Calculated properties

With LAK, we obtain for RuCoPtNi in Pmmm (remark: not the ground state) a N(E) within ~0.2 eV of E_F of 0.355 states/eV per atom, a mean carrier speed at the Fermi energy of 5.660 10⁵ m/s, a DOS spin polarization near E_F of -13.52 % and a largest atomic spin magnetic moment of 2.218 μ_B.

Calculations on tungsten mononitride in P6_3/mmc with DFT-PBEsol yield a N(E) within ~0.2 eV of E_F of 0.304 states/eV per atom and an energy difference ΔE with respect to the P63mc phase of -2.41 meV per atom.

Calculations on Ga2Pb in P-3m1 with DFT (r2SCAN) yield a N(E) within ~0.2 eV of E_F of 0.397 states/eV per atom and a mean carrier speed at the Fermi energy of 12.83 10⁵ m/s.

Calculations on CoAg in P-6m2 (on the lattice of CoCu) with DFT-PBE yield a N(E) within ~0.2 eV of E_F of 1.056 states/eV per atom, a mean carrier speed at the Fermi energy of 3.025 10⁵ m/s, a DOS spin polarization near E_F of -72.69 % and a largest atomic spin magnetic moment of 1.542 μ_B.